Compound  Symmetry  Case  Theory  Remark  Result
CrNbN  P4/nmm  (110) surface, ending in CrNbN over CrNbN  DFT (r2SCAN)  -  mean tensile surface stress (τ_11 + τ_22)/2 2.0 N/m
Ag₂CdSiTeSe₃  Cm, No. 8  missing Si atom (V(Si)), at the allowed chemical potentials that minimize its formation energy  r2SCAN+rVV10 with HSE06 band edges  -  formation energy at the VBM for charge state -4 6.68 eV
(0001)-oriented Ba₂Ta₁₅O₃₂ surface  R-3, No. 148  outermost layer a half-occupied layer of Ta, subsurface Ba  DFT (r2SCAN)  -  surface energy γ 1.02 J/m²
BN  P6₃/mmc, No. 194  Cl interstitial migration, hexagonal, q = -1  hybrid DFT (HSE06)  -  ΔE_m for migration in the (0 0 1) plane 0.27 eV
hexagonal La2O3  P-3m1  Hf on La's site next to a vacancy of La  DFT (r2SCAN)  -  metastable E(0/-) - E_VBM 1.24 eV; metastable E(-/2-) - E_VBM 0.42 eV
rocksalt CdS  Fm-3m, No. 225  H in an interstitial position (Hᵢ)  hybrid DFT (HSE06)  -  E(+/0) - E_VBM 1.24 eV; E_CBM - E(+/0) 0.00 eV
(10-11)-oriented Sc₃HfAl₈ surface  R3m, No. 160  outermost layer a half-occupied layer of Al, subsurface Sc, 3 Al and Hf  DFT (r2SCAN)  -  workfunction 3.91 eV
(010)-oriented alpha-MnMoO₄ surface  C2/m, No. 12  outermost layer 2 O (out of 6 O), subsurface Mn, a half-occupied layer of Mo, 4 O (out of 6 O) and Mn₂Mo₂O₄  r2SCAN+U  -  surface energy γ 0.36 J/m²
(001)-oriented Cu₂V₆O₁₅ surface  P-1, No. 2  outermost layer 2 V, subsurface 2 O  DFT (r2SCAN)  -  workfunction 4.30 eV
Zr₅Os₄Ag  P4/mmm, No. 123  -  DFT (r2SCAN)  -  N(E_F) including spin-orbit coupling 0.40 per eV per atom
CaB₅O₈(OH)·H₂O  P2₁/c, No. 14  missing O atom (V(O)), lattice site 4e (0.39, 0.67, 0.28), growth environment where the defect forms most readily  r2SCAN+rVV10 with HSE06 band edges  further charges may be stable  E_form (E_F at midgap) 3.69 eV
rocksalt VN  Fm-3m, No. 225  W in dilute solid solution  DFT (r2SCAN)  it replaces V; with a chemical potential of -1.42 eV for the replaced atom  dissolution energy from the elemental solute 0.81 eV
Be2PN3  Cmc21  Li on Be's site, in the growth that favours it most  r2SCAN with HSE06 band edges  further charges may be stable  formation energy at the VBM for charge state 0 2.51 eV; formation energy at the VBM for charge state -1 3.88 eV
fluorite CaF₂  -  F–Y defect pair (Fᵢ–Y(Ca))  PBE0  -  binding energy E_b ((Y(Ca)-Fᵢ)• from Y(Ca)• + Fᵢ×, > 0 is attractive) 0.02 eV; binding energy E_b ((Y(Ca)-Fᵢ)× from Y(Ca)• + Fᵢ′, > 0 is attractive) 0.61 eV
Y6RuO12  R-3  (0001) surface, ending in 3 O over 3 O and 3 Y  DFT (r2SCAN)  -  Δz of surface O (positive away from the slab center) -0.09 Å
CdIn2SiAs4  I-42m  (001) surface, ending in half a plane of In over 2 As  r2SCAN+rVV10  -  Δz of surface In (positive away from the slab center) -1.23 Å